Simulation summary

formula & space group & method & result \\
\hline
orthorhombic Ti$_2$SrN$_3$ & Immm, #71 & r²SCAN & formation energy from the elements -1.66 eV/atom \\
rhombohedral Ti$_2$AsPo$_2$ & R$\bar{3}$m, #166 & r²SCAN & phonon-limited electrical resistivity at 300 K in the lowest-resistivity direction 44.56 micro-ohm cm \\